First-principles data

Formula	Space group	Case	Method	Lowest ω<sub>opt</sub>(Γ) (< 0 if imaginary) [cm⁻¹]
monoclinic Sc<sub>4</sub>Al<sub>3</sub>N<sub>7</sub>	C2/m	-	PET-OMat-S (machine-learned potential)	119.4
CdGeCS	Pmm2	-	GGA-PBEsol	95.02
orthorhombic TiSiO<sub>4</sub>	Cmmm	-	PET-OMat-S (machine-learned potential)	90.93
rhombohedral MgZnSn<sub>2</sub>O<sub>6</sub>	R3	-	SevenNet-l3i5 (machine-learned potential)	115.9
chalcopyrite CuGaSe<sub>2</sub>	-	biaxial ε<sub>∥</sub> = +1.5%, (001) plane	MACE-MPA-0+D3(BJ) (machine-learned potential)	60.91
monoclinic YSc<sub>7</sub>N<sub>8</sub>	P2/m	-	PET-OMat-S (machine-learned potential)	133.2
trigonal Pb3SSeTe	#156	-	MACE-MPA-0 (machine-learned potential)	30.06
trigonal Mg<sub>3</sub>CdZn<sub>2</sub>Te<sub>6</sub>	P3m1	-	PET-OMat-S (machine-learned potential)	20.74